DFT results

PBEsol on rescaled r2SCAN geometries predicts that one oxygen atom introduced into the amorphous W64B20N16 structure (in one cell, at the highest saddle of the easiest endless path, with nearby atoms W 1.93, W 1.98, W 2.10 Å away, without zero-point energy) (remark: not checked against measurements; for H in metallic glasses such barriers are mostly above the measured ones; a learned potential made the glass) has a per-atom activation energy of the permeation coefficient with spin-triplet O2 gas as the reference of -0.53 eV and an activation barrier for diffusion of 2.33 eV.

r2SCAN predicts that one extra Ga atom in zirconium boride ZrB2 (P6/mmm) (having taken the site of one B, which it pushed off) has a local magnetic moment on Ga of 0 Bohr magnetons, an Ω_rel of 23.6 Å³, a minimum Ga-B distance of 2.04 Å and a minimum Ga-Zr distance of 2.63 Å.

DD-PBE0 on HSE06 geometries predicts that the Al_Ga–Ca_Ga center in beta-Ga2O3 (C2/m) (charge 0, spin 1/2, on the Ga site with 6 O at a mean 2.00 Å and the Ga site with 6 O at a mean 2.00 Å, about C1 symmetry, nucleus: Ca with 6 O at 2.14 to 2.32 Å, part of the defect, 2.32 Å from the atom with the most spin) has a ⁴³Ca quadrupolar coupling constant CQ of -4.36 MHz and an integrated spin magnetization in the atom's Voronoi volume of -0.002 electrons.

r2SCAN+rVV10 predicts that Sr-doped m-Hf0.5Zr0.5O2 (P21/c), 6.25 cat% Sr, with 3.12% compensating O vacancies (clamped to the polar phase's (001) plane at +2% biaxial strain, in its own lowest orientation, one quasi-random Hf15Zr15Sr2O62 cell) has a theoretical density of 7.683 g/cm^3 and an effective frequency of the polar phonons of 335 cm⁻¹.

HSE06 + one-dimensional multiphonon theory predicts that a Si_Al center in theta-Al2O3 (on the Al site with 4 O neighbours at a mean 1.77 Å, net spin 1 μB at charge 0 and 0 μB at charge -1) (remark: one charge is never the lowest (negative U); such values missed their lab check badly, and real capture can be far faster) has an electron capture cross section by direct multiphonon emission at 300 K for the defect in charge state 0 of 1e-16 cm², an electron capture cross section by direct multiphonon emission at 150 K for the defect in charge state 0 of 3e-17 cm², an electron capture cross section by direct multiphonon emission at 450 K for the defect in charge state 0 of 3.9e-16 cm², an electron trapping coefficient at 300 K via direct multiphonon emission, trap charge state 0 prior to capture of 1.9e-09 cm³/s and a local Arrhenius activation energy of the electron-capture cross-section σn at about 300 K, trap charge 0 before capture of 0.08 eV.

PBEsol on HSE06 geometries predicts that the Si_Zr–Ti_Zr center in monoclinic ZrO2 (P2_1/c) (charge -1, spin 1/2, about C1 symmetry) has a summed spin population Σρ(O) of 0.11 electrons, a summed spin population Σρ(Si) of 0.00 electrons, a summed spin population Σρ(Ti) of 0.79 electrons and a summed spin population Σρ(Zr) of 0.09 electrons.

HSE06 on r2SCAN geometries gives a Ga atom (bonded to 4 O; to 5 O without the defect; 2.40 Å from the defect) at an O vacancy (charge +2; the missing O was bonded to 1 In and 2 Ga; nearest metals In at 2.2 Å, Ga at 2.4 Å, Ga at 3.2 Å, In at 3.7 Å and Ga at 3.8 Å) in a-InGaZnO (In:Ga:Zn = 3:2:1) (remark: such values missed their lab check; a learned potential made the glass) a ⁷¹Ga quadrupole coupling constant (C_Q) of 23.4 MHz.

HSE06 ΔSCF on r2SCAN geometries gives an O atom (neighbours Ga at 1.82 Å (which has 4 O), Ga at 1.86 Å (4 O), In at 2.18 Å (5 O)) in a-InGaZnO (In:Ga:Zn = 1:2:1) (defect-free, quenched sample 5) (remark: not checked against measurements; a learned potential made the glass) a ΔBE(O 1s) relative to the O mean in the defect-free film of 0.48 eV.